DFT results

transition-state theory on RPBE with r2SCAN+rVV10's prefactor run on single Ru adatom on Mg-substituted Cu(111) (Mg in 1/4 of the top layer) (remark: not checked against measurements; functionals disagree on its spin; the added element's arrangement is assumed; the prefactor is assumed, and may be tenfold off) finished: rate constant k_ex(25 °C) per path for exchange with a surface atom = 250 s⁻¹, rate constant k_ex(100 °C) per path for exchange with a surface atom = 27000 s⁻¹, rate constant k_ex(250 °C) per path for exchange with a surface atom = 5.6e+06 s⁻¹, rate constant k_ex(400 °C) per path for exchange with a surface atom = 1.1e+08 s⁻¹
transition-state theory on r2SCAN+rVV10 with PBEsol's prefactor run on single W adatom on Co-substituted Mo(110) (Co in 1/4 of the top layer) (remark: not checked against measurements; the added element's arrangement is assumed; the prefactor is assumed, and may be tenfold off) finished: rate constant k_ex(25 °C) per path for exchange with a surface atom = 3.5e-11 s⁻¹, rate constant k_ex(100 °C) per path for exchange with a surface atom = 1.4e-06 s⁻¹, rate constant k_ex(250 °C) per path for exchange with a surface atom = 0.24 s⁻¹, rate constant k_ex(400 °C) per path for exchange with a surface atom = 190 s⁻¹